Simulation summary

## aqueous [RhCl3(H2O)3] complex, octahedral, singlet
ωB97M-V/SMD//B3LYP-D4 with no outer waters results
Rh charge in Knizia's intrinsic atomic orbital scheme: 1.12 e
average IAO charge per Cl ligand: -0.57 e
IAO charge per coordinated H2O (avg.): 0.20 e
highest IAO charge on any H atom: 0.444 e